At the r2SCAN level, ScNbRuIn in P4mm (+0.8% uniaxial strain along [100]) shows a density of states within about 0.2 eV of the Fermi level of 0.756 states/eV per atom, a mean Fermi velocity of 2.486 10⁵ m/s, an energy relative to the unstrained cell of 0.703 meV/atom and a uniaxial stress, positive in tension of 1.607 GPa. According to PBEsol, hexagonal niobium zinc aluminum carbide (Nb4ZnAlC2) in P-6m2 has a density of states within about 0.2 eV of the Fermi level of 0.448 states/eV per atom. At the LDA level, cubic iron titanium silicide (Fe4Ti3Si) in Im-3m shows a density of states within about 0.2 eV of the Fermi level of 0.215 states/eV per atom. At the r2SCAN level, triclinic intermetallic WMo2 in P-1 shows a density of states within about 0.2 eV of the Fermi level of 0.511 states/eV per atom. At the SCAN level, cubic potassium tantalum bromide (K2TaBr6) in Fm-3m shows a density of states within about 0.2 eV of the Fermi level of 0.966 states/eV per atom. At the PBEsol level, hexagonal gold silicide (AuSi) in P6_3/mmc shows a density of states within about 0.2 eV of the Fermi level of 0.380 states/eV per atom, a mean Fermi velocity of 8.569 10⁵ m/s, a shear modulus (Hill average) of 21.15 GPa, a Young's modulus (Hill average) of 60.03 GPa, an elastic constant C11 of 149.7 GPa and an elastic constant C12 of 116.4 GPa. According to PBEsol+SOC, cubic tungsten gallium fluoride (WGaF6) in F-43m has a density of states within about 0.2 eV of the Fermi level of 1.285 states/eV per atom. According to BEEF-vdW, hexagonal Zr6SiSb2 in P-62m has a density of states within about 0.2 eV of the Fermi level of 0.466 states/eV per atom. At the WC level, orthorhombic tantalum phosphide (TaP) in Cmcm shows a density of states within about 0.2 eV of the Fermi level of 0.418 states/eV per atom and a mean Fermi velocity of 5.242 10⁵ m/s. At the AM05 level, monoclinic SnGeC4 in Cm shows a density of states within about 0.2 eV of the Fermi level of 0.177 states/eV per atom. According to AM05, NbO2 in I41/amd (+3% biaxial strain in the (001) plane) has a density of states within about 0.2 eV of the Fermi level of 0.329 states/eV per atom. According to PBEsol, monoclinic Pt4BSi in C2/m has a density of states within about 0.2 eV of the Fermi level of 0.144 states/eV per atom. According to TM, beta-SrSi2 in I4_1/amd has a density of states within about 0.2 eV of the Fermi level of 0.270 states/eV per atom. According to AM05, tetragonal intermetallic V5CuOs4 in P4/mmm (keeping the V5CuFe4 lattice) has a density of states within about 0.2 eV of the Fermi level of 1.124 states/eV per atom. According to r2SCAN+D3(BJ), orthorhombic copper telluride (Cu2Te) in Cmcm (-2% (010) biaxial strain) has a density of states within about 0.2 eV of the Fermi level of 0.428 states/eV per atom, an energy relative to the unstrained cell of 1.579 meV/atom and a mean in-plane stress, positive in tension of -0.501 GPa. At the vdW-DF-C09 level, orthorhombic intermetallic Pd2CuAuZn in Cmcm (keeping the Pd2AgAuZn lattice) shows a density of states within about 0.2 eV of the Fermi level of 0.300 states/eV per atom. At the r2SCAN level, RuSnPb in Ima2 shows a density of states within about 0.2 eV of the Fermi level of 0.709 states/eV per atom. According to PBEsol, Ge4SiC in P3m1 (-3% biaxial strain in the (0001) plane, other dimensions held) has a density of states within about 0.2 eV of the Fermi level of 0.232 states/eV per atom, an energy relative to the unstrained cell of 21.51 meV/atom and a mean in-plane stress, positive in tension of -6.065 GPa. At the r2SCAN-L level, trigonal Ag2SnSTe2 in P3m1 shows a density of states within about 0.2 eV of the Fermi level of 0.648 states/eV per atom. At the r2SCAN-L level, tetragonal intermetallic Ta4Mo3W in P4/mmm (keeping the Ta4Nb3W lattice) shows a density of states within about 0.2 eV of the Fermi level of 0.841 states/eV per atom. At the PBEsol level, trigonal intermetallic PdCuIn2Bi4 in P3m1 shows a density of states within about 0.2 eV of the Fermi level of 0.588 states/eV per atom. According to mBEEF, orthorhombic scandium antimonide (Sc5Sb) in Cmmm (keeping the Ti5Sb lattice) has a density of states within about 0.2 eV of the Fermi level of 1.335 states/eV per atom. According to r2SCAN, Ta2W3 in R-3m (-1.5% uniaxial strain along [0001]) has a density of states within about 0.2 eV of the Fermi level of 0.521 states/eV per atom, an energy relative to the unstrained cell of 2.616 meV/atom and a uniaxial stress, positive in tension of -3.747 GPa. According to LDA, tetragonal palladium nickel indium antimonide (PdNiInSb) in P4mm has a density of states within about 0.2 eV of the Fermi level of 0.403 states/eV per atom and a mean Fermi velocity of 5.521 10⁵ m/s.